When randomly placed Ni atoms on Ta sites in Ta [Im-3m] (12.0 per 100 lattice sites) is calculated with PBEsol, the atomic RMSD from ideal lattice sites is 0.09 angstrom and the largest principal lattice strain in any cell vs. the perfect crystal at the same volume (±2 points) is 0.7 %.

We ran PBEsol on randomly placed Mo atoms on Cu sites in Cu [Fm-3m] (5.8 per 100 lattice sites, begun with parallel moments) (remark: relaxed without spin) and found that its atomic RMSD from ideal lattice sites is 0.06 angstrom and its largest principal lattice strain in any cell vs. the perfect crystal at the same volume (±2 points) is 0.5 %.